DFT results

| Compound | Symmetry | System | Method | Result |
|---|---|---|---|---|
| WAl | P4/nmm | - | HSE06 hybrid DFT | density of states within about 0.2 eV of the Fermi level 0.293 states/eV per atom; mean Fermi velocity 6.713 10⁵ m/s |
| La3PS2 | Immm, orthorhombic | in the Y3PS2 lattice | r2SCAN meta-GGA | density of states within about 0.2 eV of the Fermi level 0.347 states/eV per atom |
| Cu2GeTe3 | Imm2, orthorhombic | +2% (010) biaxial strain | r2SCAN meta-GGA | density of states within about 0.2 eV of the Fermi level 0.189 states/eV per atom; energy relative to the unstrained cell 7.049 meV/atom; mean in-plane stress, positive in tension 2.022 GPa |
| Ag2MgGeTe4 | I-42m, tetragonal | in the K2MgGeTe4 lattice | DFT (PBEsol) | density of states within about 0.2 eV of the Fermi level 0.125 states/eV per atom |